At the r²SCAN level, rhombohedral Y2AsSe in R-3m, #166 (spin-orbit: if heavy) shows a r2SCAN electron-phonon resistivity at room temperature in the lowest-resistivity direction, including any SOC correction of 17.46 μΩ·cm, a r2SCAN electrical resistivity anisotropy ratio (max/min, including any SOC correction) of 1.15, an electrical resistivity due to phonon scattering at 77 K in the Ziman approximation, using r2SCAN with any correction for spin-orbit interaction of 2.82 μΩ·cm, a phonon-limited TCR at room temperature (r2SCAN, including any SOC correction) of 0.360 % per K, a Drude relaxation time at room temperature (r2SCAN, with any spin-orbit correction) of 11.5 fs and a ħω_p (r2SCAN, incl. any SOC correction) of 4.83 eV.
At the r²SCAN level, hexagonal Zr3BeB5 in P-62m, #189 (spin-orbit: if heavy) shows a r2SCAN electron-phonon resistivity at room temperature in the lowest-resistivity direction, including any SOC correction of 8.08 μΩ·cm, a r2SCAN electrical resistivity anisotropy ratio (max/min, including any SOC correction) of 1.42, an electrical resistivity due to phonon scattering at 77 K in the Ziman approximation, using r2SCAN with any correction for spin-orbit interaction of 0.48 μΩ·cm, a phonon-limited TCR at room temperature (r2SCAN, including any SOC correction) of 0.504 % per K, an electron momentum relaxation time at room temperature (Drude model) of 24.1 fs and a r2SCAN plasma frequency of 4.76 eV.
According to r²SCAN, tetragonal SrNiAl3 in I4mm, #107 (spin-orbit: if heavy) has a r2SCAN electron-phonon resistivity at room temperature in the lowest-resistivity direction, including any SOC correction of 15.30 μΩ·cm, a r2SCAN electrical resistivity anisotropy ratio (max/min, including any SOC correction) of 1.06, a phonon contribution to the electrical resistivity at 77 K (Ziman formula) of 2.21 μΩ·cm, a phonon-limited TCR at room temperature (r2SCAN, including any SOC correction) of 0.372 % per K, a Drude relaxation time at room temperature (r2SCAN, with any spin-orbit correction) of 11.3 fs and a ħω_p (r2SCAN, incl. any SOC correction) of 5.27 eV.
At the r²SCAN level, cubic ScNiZnAl in F-43m, #216 (spin-orbit: if heavy) shows a r2SCAN electron-phonon resistivity at room temperature in the lowest-resistivity direction, including any SOC correction of 24.36 μΩ·cm, a r2SCAN electrical resistivity anisotropy ratio (max/min, including any SOC correction) of 1.00, an electrical resistivity due to phonon scattering at 77 K in the Ziman approximation, using r2SCAN with any correction for spin-orbit interaction of 4.19 μΩ·cm, a phonon-limited TCR at room temperature (r2SCAN, including any SOC correction) of 0.361 % per K, an electron momentum relaxation time at room temperature (Drude model) of 11.6 fs and a r2SCAN plasma frequency of 4.16 eV.
According to r²SCAN, rhombohedral V2Mo3 in R-3m, #166 (spin-orbit: if heavy) has a r2SCAN electron-phonon resistivity at room temperature in the lowest-resistivity direction, including any SOC correction of 6.97 μΩ·cm, a r2SCAN electrical resistivity anisotropy ratio (max/min, including any SOC correction) of 1.16, an electrical resistivity due to phonon scattering at 77 K in the Ziman approximation, using r2SCAN with any correction for spin-orbit interaction of 0.69 μΩ·cm, a phonon-limited TCR at room temperature (r2SCAN, including any SOC correction) of 0.394 % per K, a Drude relaxation time at room temperature (r2SCAN, with any spin-orbit correction) of 17.0 fs and a ħω_p (r2SCAN, incl. any SOC correction) of 6.28 eV.
According to r²SCAN, orthorhombic VSiB in Cmcm, #63 (spin-orbit: if heavy) has a r2SCAN electron-phonon resistivity at room temperature in the lowest-resistivity direction, including any SOC correction of 9.24 μΩ·cm, a r2SCAN electrical resistivity anisotropy ratio (max/min, including any SOC correction) of 2.05, an electrical resistivity due to phonon scattering at 77 K in the Ziman approximation, using r2SCAN with any correction for spin-orbit interaction of 0.49 μΩ·cm, a phonon-limited TCR at room temperature (r2SCAN, including any SOC correction) of 0.492 % per K, a Drude relaxation time at room temperature (r2SCAN, with any spin-orbit correction) of 40.1 fs and a ħω_p (r2SCAN, incl. any SOC correction) of 3.10 eV.
At the r²SCAN level, tetragonal Pd5Cu2In2 in P4/mmm, #123 (spin-orbit: if heavy) shows a r2SCAN electron-phonon resistivity at room temperature in the lowest-resistivity direction, including any SOC correction of 4.62 μΩ·cm, a r2SCAN electrical resistivity anisotropy ratio (max/min, including any SOC correction) of 1.84, an electrical resistivity due to phonon scattering at 77 K in the Ziman approximation, using r2SCAN with any correction for spin-orbit interaction of 1.25 μΩ·cm, a phonon-limited TCR at room temperature (r2SCAN, including any SOC correction) of 0.350 % per K, an electron momentum relaxation time at room temperature (Drude model) of 28.9 fs and a r2SCAN plasma frequency of 5.05 eV.
At the r²SCAN level, tetragonal Sc4TiN4 in I4/m, #87 shows a r2SCAN electron-phonon resistivity at room temperature in the lowest-resistivity direction, including any SOC correction of 26.16 μΩ·cm.
At the r²SCAN level, ErYSe2 in P4/mmm (spin-orbit: if heavy) shows a r2SCAN electron-phonon resistivity at room temperature in the lowest-resistivity direction, including any SOC correction of 38.97 μΩ·cm, a r2SCAN electrical resistivity anisotropy ratio (max/min, including any SOC correction) of 1.00, an electrical resistivity due to phonon scattering at 77 K in the Ziman approximation, using r2SCAN with any correction for spin-orbit interaction of 8.64 μΩ·cm, a phonon-limited TCR at room temperature (r2SCAN, including any SOC correction) of 0.341 % per K, a Drude relaxation time at room temperature (r2SCAN, with any spin-orbit correction) of 2.9 fs and a ħω_p (r2SCAN, incl. any SOC correction) of 6.59 eV.
At the r²SCAN level, rhombohedral Sc2B2N in R-3m, #166 (spin-orbit: if heavy) shows a r2SCAN electron-phonon resistivity at room temperature in the lowest-resistivity direction, including any SOC correction of 15.48 μΩ·cm, a r2SCAN electrical resistivity anisotropy ratio (max/min, including any SOC correction) of 1.51, an electrical resistivity due to phonon scattering at 77 K in the Ziman approximation, using r2SCAN with any correction for spin-orbit interaction of 0.50 μΩ·cm, a phonon-limited temperature coefficient of resistivity α (300 K) of 0.537 % per K, a Drude relaxation time at room temperature (r2SCAN, with any spin-orbit correction) of 18.9 fs and a ħω_p (r2SCAN, incl. any SOC correction) of 3.85 eV.
According to r²SCAN, orthorhombic ordered ScGa0.5Al2.5 in Pmmm, #47 has a r2SCAN electron-phonon resistivity at room temperature in the lowest-resistivity direction, including any SOC correction of 7.19 μΩ·cm.
According to r²SCAN, rhombohedral Ba4Pd3Cu3 in R3m, #160 (spin-orbit: if heavy) has a r2SCAN electron-phonon resistivity at room temperature in the lowest-resistivity direction, including any SOC correction of 15.97 μΩ·cm, a r2SCAN electrical resistivity anisotropy ratio (max/min, including any SOC correction) of 2.45, an electrical resistivity due to phonon scattering at 77 K in the Ziman approximation, using r2SCAN with any correction for spin-orbit interaction of 4.23 μΩ·cm, a phonon-limited TCR at room temperature (r2SCAN, including any SOC correction) of 0.343 % per K, a Drude relaxation time at room temperature (r2SCAN, with any spin-orbit correction) of 22.0 fs and a r2SCAN plasma frequency of 3.34 eV.
According to r²SCAN, tetragonal CaRh2Si2 in I4/mmm, #139 (spin-orbit: if heavy) has a r2SCAN electron-phonon resistivity at room temperature in the lowest-resistivity direction, including any SOC correction of 8.04 μΩ·cm, a r2SCAN electrical resistivity anisotropy ratio (max/min, including any SOC correction) of 1.63, an electrical resistivity due to phonon scattering at 77 K in the Ziman approximation, using r2SCAN with any correction for spin-orbit interaction of 1.10 μΩ·cm, a phonon-limited TCR at room temperature (r2SCAN, including any SOC correction) of 0.402 % per K, a Drude relaxation time at room temperature (r2SCAN, with any spin-orbit correction) of 21.4 fs and a ħω_p (r2SCAN, incl. any SOC correction) of 4.60 eV.
According to r²SCAN, tetragonal YB2C2 in I4/mcm, #140 (spin-orbit: if heavy) has a r2SCAN electron-phonon resistivity at room temperature in the lowest-resistivity direction, including any SOC correction of 13.93 μΩ·cm, a r2SCAN electrical resistivity anisotropy ratio (max/min, including any SOC correction) of 1.22, an electrical resistivity due to phonon scattering at 77 K in the Ziman approximation, using r2SCAN with any correction for spin-orbit interaction of 1.07 μΩ·cm, a phonon-limited TCR at room temperature (r2SCAN, including any SOC correction) of 0.468 % per K, a Drude relaxation time at room temperature (r2SCAN, with any spin-orbit correction) of 10.6 fs and a ħω_p (r2SCAN, incl. any SOC correction) of 5.59 eV.
At the r²SCAN level, tetragonal Nb2N (diniobium nitride) in I4_1/amd, #141 (spin-orbit: if heavy) shows a r2SCAN electron-phonon resistivity at room temperature in the lowest-resistivity direction, including any SOC correction of 27.49 μΩ·cm, a r2SCAN electrical resistivity anisotropy ratio (max/min, including any SOC correction) of 1.00, an electrical resistivity due to phonon scattering at 77 K in the Ziman approximation, using r2SCAN with any correction for spin-orbit interaction of 3.47 μΩ·cm, a phonon-limited TCR at room temperature (r2SCAN, including any SOC correction) of 0.382 % per K, a Drude relaxation time at room temperature (r2SCAN, with any spin-orbit correction) of 9.9 fs and a ħω_p (r2SCAN, incl. any SOC correction) of 4.24 eV.
At the r²SCAN level, trigonal Rh3Zn2Al in P-3m1, #164 (spin-orbit: if heavy) shows a r2SCAN electron-phonon resistivity at room temperature in the lowest-resistivity direction, including any SOC correction of 3.55 μΩ·cm, a r2SCAN electrical resistivity anisotropy ratio (max/min, including any SOC correction) of 1.10, a phonon contribution to the electrical resistivity at 77 K (Ziman formula) of 0.55 μΩ·cm, a phonon-limited TCR at room temperature (r2SCAN, including any SOC correction) of 0.366 % per K, a Drude relaxation time at room temperature (r2SCAN, with any spin-orbit correction) of 32.2 fs and a ħω_p (r2SCAN, incl. any SOC correction) of 6.44 eV.
According to r²SCAN, rhombohedral ScZr2B2N2 in R-3m, #166 (spin-orbit: if heavy) has a r2SCAN electron-phonon resistivity at room temperature in the lowest-resistivity direction, including any SOC correction of 10.15 μΩ·cm, a r2SCAN electrical resistivity anisotropy ratio (max/min, including any SOC correction) of 2.33, a phonon contribution to the electrical resistivity at 77 K (Ziman formula) of 0.65 μΩ·cm, a phonon-limited TCR at room temperature (r2SCAN, including any SOC correction) of 0.487 % per K, a Drude relaxation time at room temperature (r2SCAN, with any spin-orbit correction) of 17.2 fs and a ħω_p (r2SCAN, incl. any SOC correction) of 4.76 eV.
According to r²SCAN, hexagonal ScZrTiB6 in P-6m2, #187 (spin-orbit: if heavy) has a r2SCAN electron-phonon resistivity at room temperature in the lowest-resistivity direction, including any SOC correction of 6.71 μΩ·cm, a r2SCAN electrical resistivity anisotropy ratio (max/min, including any SOC correction) of 1.26, an electrical resistivity due to phonon scattering at 77 K in the Ziman approximation, using r2SCAN with any correction for spin-orbit interaction of 0.25 μΩ·cm, a phonon-limited TCR at room temperature (r2SCAN, including any SOC correction) of 0.530 % per K, a Drude relaxation time at room temperature (r2SCAN, with any spin-orbit correction) of 26.8 fs and a ħω_p (r2SCAN, incl. any SOC correction) of 5.04 eV.
According to r²SCAN, tetragonal Sc4SiSe3 in I4/mmm, #139 has a r2SCAN electron-phonon resistivity at room temperature in the lowest-resistivity direction, including any SOC correction of 19.70 μΩ·cm.
According to r²SCAN, Ti3BeB5 in R32 (spin-orbit: if heavy) has a r2SCAN electron-phonon resistivity at room temperature in the lowest-resistivity direction, including any SOC correction of 6.49 μΩ·cm, a r2SCAN electrical resistivity anisotropy ratio (max/min, including any SOC correction) of 1.14, an electrical resistivity due to phonon scattering at 77 K in the Ziman approximation, using r2SCAN with any correction for spin-orbit interaction of 0.20 μΩ·cm, a phonon-limited temperature coefficient of resistivity α (300 K) of 0.536 % per K, a Drude relaxation time at room temperature (r2SCAN, with any spin-orbit correction) of 27.7 fs and a ħω_p (r2SCAN, incl. any SOC correction) of 5.11 eV.
At the r²SCAN level, hexagonal CaCu2Si in P6_3/mmc, #194 (spin-orbit: if heavy) shows a r2SCAN electron-phonon resistivity at room temperature in the lowest-resistivity direction, including any SOC correction of 9.21 μΩ·cm, a r2SCAN electrical resistivity anisotropy ratio (max/min, including any SOC correction) of 4.21, an electrical resistivity due to phonon scattering at 77 K in the Ziman approximation, using r2SCAN with any correction for spin-orbit interaction of 2.01 μΩ·cm, a phonon-limited TCR at room temperature (r2SCAN, including any SOC correction) of 0.363 % per K, a Drude relaxation time at room temperature (r2SCAN, with any spin-orbit correction) of 13.2 fs and a ħω_p (r2SCAN, incl. any SOC correction) of 5.48 eV.
According to r²SCAN, CaCo2Si2 in I4/mmm (spin-orbit: if heavy) has a r2SCAN electron-phonon resistivity at room temperature in the lowest-resistivity direction, including any SOC correction of 8.44 μΩ·cm, a r2SCAN electrical resistivity anisotropy ratio (max/min, including any SOC correction) of 1.68, an electrical resistivity due to phonon scattering at 77 K in the Ziman approximation, using r2SCAN with any correction for spin-orbit interaction of 1.06 μΩ·cm, a phonon-limited TCR at room temperature (r2SCAN, including any SOC correction) of 0.406 % per K, a Drude relaxation time at room temperature (r2SCAN, with any spin-orbit correction) of 24.9 fs and a ħω_p (r2SCAN, incl. any SOC correction) of 4.12 eV.
According to r²SCAN, orthorhombic YAg3 in Pmmn, #59 (spin-orbit: if heavy) has a r2SCAN electron-phonon resistivity at room temperature in the lowest-resistivity direction, including any SOC correction of 12.86 μΩ·cm, a r2SCAN electrical resistivity anisotropy ratio (max/min, including any SOC correction) of 1.82, an electrical resistivity due to phonon scattering at 77 K in the Ziman approximation, using r2SCAN with any correction for spin-orbit interaction of 3.33 μΩ·cm, a phonon-limited TCR at room temperature (r2SCAN, including any SOC correction) of 0.345 % per K, an electron momentum relaxation time at room temperature (Drude model) of 15.0 fs and a r2SCAN plasma frequency of 4.48 eV.
According to r²SCAN, hexagonal TiBeGe in P6_3/mmc, #194 (spin-orbit: if heavy) has a r2SCAN electron-phonon resistivity at room temperature in the lowest-resistivity direction, including any SOC correction of 16.59 μΩ·cm, a r2SCAN electrical resistivity anisotropy ratio (max/min, including any SOC correction) of 1.18, an electrical resistivity due to phonon scattering at 77 K in the Ziman approximation, using r2SCAN with any correction for spin-orbit interaction of 1.71 μΩ·cm, a phonon-limited TCR at room temperature (r2SCAN, including any SOC correction) of 0.413 % per K, a Drude relaxation time at room temperature (r2SCAN, with any spin-orbit correction) of 33.2 fs and a ħω_p (r2SCAN, incl. any SOC correction) of 2.83 eV.